{"compound": "Mn2GeTe4", "space_group": "Pnma", "method": "r2SCAN+rVV10", "total magnetic moment per atom [μB per atom]": 0.00}